crystal	symmetry	functional	result
K2MoCl6	Fm-3m	DFT (LDA)	density of states N(E) averaged over approximately EF ± 0.2 eV 0.462 states/eV per atom; spin polarisation in the vicinity of the Fermi level 99.79 %; largest atomic spin magnetic moment 1.562 Bohr magnetons
Ag3In3SnSb	Pmm2	DFT-PBEsol	density of states N(E) averaged over approximately EF ± 0.2 eV 0.371 states/eV per atom